Calculated properties

## BaLa2Ta2N6 (I4/mmm)
mBJ results
calculated minimum direct gap minus fundamental gap with the modified Becke–Johnson potential: 0.00 eV